Calculated properties

crystal, space group, theory, remark, formation energy referenced to the I4/m phases of Fe₄Co and Al₄Co [meV per atom]
Al₂Fe₂Co, "C2/m, No. 12", DFT (PBE), doubtful: the cell and its end members may not have kept one structure, -136.0